crystal	symmetry	case	method	substitutional energy [eV]
orthorhombic Ru2NiAg	Cmmm, #65	iridium replacing ruthenium (Ir(Ru)), on 1 of 18 sublattice sites	DFT-r2SCAN	-0.22